First-principles data

| Formula | Symmetry | Theory | Result |
|---|---|---|---|
| RbTlPuF6 | P-31c, No. 163 | r²SCAN shifted to the HSE06 gap | refractive index at long wavelengths 1.54; electronic permittivity 2.37; refractive index at 589 nm 1.55; birefringence at long wavelengths 0.030; birefringence at 589 nm 0.031; Abbe number 54 |
| C7H8O2 | P21/c | r²SCAN+rVV10 shifted to the HSE06 gap | refractive index at long wavelengths 1.64; electronic permittivity 2.70; refractive index at 589 nm 1.66; birefringence at long wavelengths 0.130; birefringence at 589 nm 0.139; Abbe number 58 |
| Sr3EuRhO6 | R-3c, No. 167 | r²SCAN shifted to the HSE06 gap | refractive index at long wavelengths 2.12; electronic permittivity 4.47; refractive index at 589 nm 2.27; birefringence at long wavelengths 0.311; birefringence at 589 nm 0.520; onset of direct absorption at 1 per μm 2.38 eV |
| C12H13N3O2S | P-1, No. 2 | r²SCAN+rVV10 shifted to the HSE06 gap | refractive index at long wavelengths 1.80; electronic permittivity 3.23; refractive index at 589 nm 1.85; birefringence at long wavelengths 0.336; birefringence at 589 nm 0.396; Abbe number 18 |